{"compound": "Fm-3m Cu(111) on P4/mmm TiAlN2(110) [rock salt (100)], fit 2", "method": "r2SCAN+rVV10", "work of separation W_sep [J/m2]": 1.87, "shortest interatomic distance across the interface [Å]": 2.21, "Φ(Cu) − Φ(TiAlN2) [eV]": 2.50}
{"compound": "P63/mmc Zr(10-11) on P42/mnm RuO2(110)", "method": "r2SCAN+rVV10", "work of separation W_sep [J/m2]": 6.82, "shortest interatomic distance across the interface [Å]": 2.01, "Φ(Zr) − Φ(RuO2) [eV]": -1.69}
{"compound": "CaWO4(001) on top of monoclinic BiVO4(010)", "method": "r2SCAN+rVV10", "work of separation W_sep [J/m2]": 1.35, "shortest interatomic distance across the interface [Å]": 2.46, "interfacial dipole energy [eV]": -0.455}
{"compound": "rhombohedral GeTe(11-20) on top of Gd2O3(110)", "method": "r2SCAN+rVV10", "work of separation W_sep [J/m2]": 0.805, "shortest interatomic distance across the interface [Å]": 1.85, "interfacial dipole energy [eV]": 2.07}